Simulation summary

We ran r2SCAN+rVV10 on the polar Pca2₁ phase of HfO2 with 3.12 cat.% Mg and compensating vacancies on 1.56% of O sites (epitaxially strained to the (001) plane of the polar phase at +1% biaxial strain, in its own lowest-energy orientation, single Hf31MgO63 SQS) and found that its mean Bader charge on Mg atoms is 1.77 e, its mean Bader charge on Hf atoms is 2.73 e and its mean Bader charge on O atoms is -1.37 e.

When the reaction O-H* + SiH3(nBu) → O-SiH2(nBu)* + H2 (SiH3(nBu) = butylsilane) on amorphous Al2O3 with 7.2 OH per nm² (1.11 nm² cell) is calculated with optB88-vdW//r2SCAN+rVV10 (remark: not checked against measurements; one patch of a glass that a learned potential made; the slab has a lower form), the E(adsorbed products) − E(separated reactants) is -1.31 eV, the reaction energy including product desorption, relative to the separated reactants is -1.17 eV and the by-product desorption energy is 0.14 eV.

We ran r2SCAN+rVV10 on the reaction Zn(PEt3)* + 2 F* → Zn vacancy + ZnF2(PEt3)(g) at a top Zn atom (originally bonded to 4 F and 1 O) on fluorinated (10-10) facet of wurtzite-phase ZnO carrying 11.9 F per square nanometre (lateral cell area of 1.34 nm²) (remark: not checked against measurements; a state may be metastable; the surface is metastable, as it has a lower form) and found that its desorption energy (E_des) of the etch product is 3.30 eV.

We ran a collision-limit estimate on r2SCAN-D4//PBE0-D3(BJ) on the gas-phase reaction Zn(NMe2)2 → Zn(NMe2) + NMe2 (remark: not checked against measurements) and found that its log₁₀ of the upper-bound high-pressure-limit rate coefficient in s⁻¹ at 200 °C is -8.9, its log₁₀ of the upper-bound high-pressure-limit rate coefficient in s⁻¹ at 300 °C is -3.8 and its log₁₀ of the upper-bound high-pressure-limit rate coefficient in s⁻¹ at 400 °C is -0.2.

When the reaction Cu(hfac)* + O* → Cu(CF3C(O)CC(CF3)O)* + OH* on Cu(111) (hfac: hexafluoroacetylacetonate) is calculated with r2SCAN+rVV10//rev-vdW-DF2 (remark: the same calculation in rev-vdW-DF2 missed its lab check), the transition-state energy relative to the separately adsorbed reactants is 1.59 eV.

When an isolated neutral Mo–Cd atom pair (lowest state found, E(AB) − E(A) − E(B)) is calculated with scalar-relativistic LDA (remark: not checked against measurements), the pair potential V(r) at r = 1.4 Å is 41.42 eV, the pair potential V(r) at r = 1.5 Å is 28.11 eV, the pair potential V(r) at r = 1.6 Å is 18.84 eV, the pair potential V(r) at r = 1.8 Å is 8.372 eV, the pair potential V(r) at r = 2 Å is 3.439 eV and the pair potential V(r) at r = 2.2 Å is 0.977 eV.

We ran r2SCAN+rVV10 on a Si dangling bond (backed by two Si and one Ge, a model of the Pb1 centre) near the interface of SiO2 on Si0.75Ge0.25(001) strained to Si (1.0 Å into the Si0.75Ge0.25 from interface 1, total charge 0, reaction: Si• + H2O → Si-OH + H) (remark: one path at one site in one model; the released atom ends up bonded, not free; an end point may not be fully relaxed; not checked against measurements) and found that its initial-state energy relative to the isolated neutral dangling bond and gas-phase H2O is -0.52 eV, its apparent activation energy relative to the separated neutral dangling bond and gas-phase H2O is 1.39 eV and its EFS relative to neutral DB + H2O(g) is -0.49 eV.

When an In atom (bonded to 5 O; 3.58 Å from the defect) at an O vacancy holding two H (charge 0; as two H on metals; the missing O was bonded to 1 Ga and 2 Zn; nearest metals Zn at 1.8 Å, Zn at 1.9 Å, Ga at 2.4 Å, Zn at 3.3 Å and Ga at 3.3 Å) in amorphous indium gallium zinc oxide with an atomic ratio of In:Ga:Zn = 1:1:4 is calculated with DFT-r2SCAN (remark: not checked against measurements; a learned potential made the glass; with the core hole its sign may differ), the In 1s binding energy shift in the initial-state approximation, relative to the In mean in the pristine film is -0.08 eV and the In 1s binding energy shift in the initial-state approximation, relative to the same atom without the defect is -0.48 eV.

We ran r2SCAN + harmonic transition-state theory on an N dangling bond (backed by two Si) near the interface of Si3N4 on Si(001) (0.1 Å into the Si from interface 2, total charge 0, reaction: N-H → bare N + H in a nearby bond) (remark: one path at one site in one model; only H's modes are counted; no tunnelling; not checked against measurements) and found that its hydrogen-to-deuterium isotope effect on the forward reaction rate at 125 °C is 4.6, its hydrogen-to-deuterium isotope effect on the forward reaction rate at 400 °C is 2.6, its deuterium kinetic isotope effect (kH/kD) for the backward reaction at 125 °C is 1.6 and its deuterium kinetic isotope effect (kH/kD) for the backward reaction at 400 °C is 1.5.

We ran ωB97M-V//ωB97X-D3(BJ) on gaseous Y(NH2)3 (name: triamidoyttrium) and found that its energy change of the cation on relaxation from the neutral geometry is -0.67 eV.

We ran transition-state theory on RPBE//r2SCAN+rVV10 on the reaction Si3H8(g) + H* → SiH3* + Si2H6(g) (exchange with a surface group; the two bonds swap partners) at a surface Ge atom on Ge(111) surface covered with adsorbed hydrogen (1.25 nm² slab cell) (remark: not checked against measurements) and found that its log10 of the reaction rate per free site in s⁻¹ from the gas at 1 Torr and 300 °C is -20.2, its log10 of the reaction rate per free site in s⁻¹ from the gas at 1 Torr and 400 °C is -16.9 and its log10 of the reaction rate per free site in s⁻¹ from the gas at 1 Torr and 500 °C is -14.5.

We ran scalar-relativistic MP2 on an isolated neutral V–Kr atom pair (spin treatment: unrestricted, state: lowest found) (remark: unlike r2SCAN's) and found that its Nα − Nβ at R = 1 Å is 1 and its Nα − Nβ at R = 1.4 Å is 3.

When the gas-phase reaction WF6 → WF5 + F is calculated with rev-vdW-DF2//PBE0-D3(BJ), the ΔH_rxn at 298 K is 547.9 kJ/mol.

We ran ωB97M(2)//PBE0-D3(BJ) on the gas-phase reaction SiF2Cl2 → SiFCl2 + F and found that its bond dissociation enthalpy, ΔH_298 is 655.3 kJ/mol.

When the reactant complex of the gas-phase reaction Hf(CH3O)3Cp + Si(OH)(CH3)(OSiH3)2 → Hf(OSi(CH3)(OSiH3)2)(CH3O)3 + CpH (singlet; second reactant: a molecular model of a silanol beside a methyl; surface modeled: a low-k organosilicate) is calculated with r2SCAN-D4//ωB97X-D3(BJ) (remark: not checked against measurements), the H(298 K) − ΣH(free reactants, 298 K) is -55.8 kJ/mol.

We ran transition-state theory on r2SCAN+rVV10 on MoCl5 adsorbed on a full inhibitor layer of butanal (bound by butanal → C4H7O* + ½ H2; 5.6 per nm²), less one molecule per cell, on bare TiN(100) (1.78 nm² cell, gas at 10 Pa) (remark: not checked against measurements; its electronic state is in doubt; the adsorbed precursor is ionized, so this holds only at about one per cell; with estimated vibrations) and found that its log10 of the fractional coverage of physisorbed or chemisorbed intact molecules in equilibrium with the gas at 400 °C, not counting reactions is -0.5.